| formula | space group | case | theory | remark | electron affinity [eV] |
|---|---|---|---|---|---|
| (112̄0)-oriented hexagonal PRbZn surface | P6₃/mmc, hexagonal | 10.1-Å-thick slab | LDA | - | 2.72 |
| (112̄0)-oriented trigonal Br₆MgRbSb surface | P312, trigonal | 14.1-Å-thick slab | SOGGA | - | 3.74 |
| (001)-oriented monoclinic Sb₂Zn surface | P2₁/c, monoclinic | 12.9-Å-thick slab | LDA | - | 4.36 |
| (010)-oriented monoclinic Al₃As₃Ga₃PSb₂ surface | Cm, monoclinic | 6.1-Å-thick slab | HLE16 | - | 5.22 |
| orthorhombic platinum disulfide | Pbca, orthorhombic | two-dimensional crystal, N = 3 layers | HSE06 | - | 3.56 |
| (110)-oriented tetragonal BiFeO₄ surface | I4₁md, tetragonal | 4.8-Å-thick slab | PBEsol | - | 5.37 |
| AlZrTaO6 | P42nm | (100) surface, 7.0 Å film | HSE06 | - | 3.93 |
| MgCdZnSe3 | P3m1 | (11-20) surface, 10.4 Å film | rSCAN | - | 3.90 |
| I₄MgV | - | neutral antisite iodine on the vanadium sublattice (I_{V}) in a sheet, simulation box of 36 atoms | r2SCAN | - | 5.20 |
| (112̄0)-oriented rhombohedral AlGaP₂ surface | R3̄m, rhombohedral | 3.8-Å-thick slab | HISS+SOC | - | 4.24 |
| Cd5STe4 | R3m | (11-20) surface, 6.8 Å film | LDA | - | 4.08 |
| monoclinic F₈Sn₂Zr | C2/m, monoclinic | two-dimensional crystal, 1L | HSE06 | - | 1.55 |
| (110)-oriented tetragonal silver aluminate surface | I4̄2d, tetragonal | 7.0-Å-thick slab | BLYP | - | 4.19 |
| pyrite-type GeN2 | Pa-3 | (001) surface, 7.0 Å film | revTPSS | - | 3.68 |
| MoReS₆Ta | - | neutral antisite molybdenum on the sulfur sublattice (Mo_{S}) (next to 1 Re and 2 Ta) in a sheet, simulation box of 27 atoms | r2SCAN+rVV10 | doubtful | 4.81 |
| FrPbSb | C2/m | (010) surface, 9.2 Å film | HISS | - | 2.96 |
| (100)-oriented tetragonal AlBaGa surface | P4/nmm, tetragonal | 4.4-Å-thick slab | HSE06 | - | 2.40 |
| Li2ZnSi | P63/mmc | (0001) surface, 4.1 Å film | HISS | doubtful: this k-mesh is coarse for a metal | 1.73 |
| (010)-oriented monoclinic Fr₂Te₃Zn₂ surface | C2/m, monoclinic | 8.9-Å-thick slab | r2SCAN+D3(BJ) | doubtful: the cells may differ in a second way, such as a distortion that only some of them made, so their differences needn't come from the stated change | 2.28 |
| (100)-oriented orthorhombic BrF₂K₃ surface | Immm, orthorhombic | 6.4-Å-thick slab | PBEsol | - | 1.41 |
| CrPO5 | P4/n | sheet, 2 layers | r2SCAN | - | 6.08 |
| (010)-oriented orthorhombic lithium zinc germanate surface | Pmn2₁, orthorhombic | 11.0-Å-thick slab | r2SCAN | - | 2.46 |
| (001)-oriented monoclinic germanium ditelluride surface | C2/c, monoclinic | 14.4-Å-thick slab | PBEsol | - | 5.00 |
| (100)-oriented orthorhombic Ag₂Se₃Si surface | Cmc2₁, orthorhombic | 12.0-Å-thick slab | r2SCAN | - | 4.08 |
| monoclinic MoSSe₃W | Pm, monoclinic | two-dimensional crystal, N = 2 layers | HSE06@PBE | doubtful | 3.97 |
| (100)-oriented tetragonal CdSTe₂Zn₂ surface | I4̄m2, tetragonal | 8.4-Å-thick slab | rMS-RPBEl | - | 3.68 |
| rhombohedral Mo₂Nb₂O₁₁ | R3̄m, rhombohedral | two-dimensional crystal, 1L | HSE12 | - | 5.98 |
| (100)-oriented tetragonal AgBaFS surface | P4/nmm, tetragonal | 16.8-Å-thick slab | HSE06 | - | 2.14 |
| Cu₂S₃Si | - | thin (010)-oriented layer, thickness t ≈ 11 Å (ordered-cell indices), O substitution at the outermost S sites | PBEsol | - | 4.26 |
| (100)-oriented orthorhombic Ba₂CaS₃ surface | Immm, orthorhombic | 8.6-Å-thick slab | PBEsol | - | 1.87 |
| TiVO4 | Pmc21 | (110) surface, 10.4 Å film | PBEsol | - | 5.17 |
| (100)-oriented monoclinic Pb₄S₅Sn surface | C2/m, monoclinic | 12.0-Å-thick slab | PBEsol | - | 3.86 |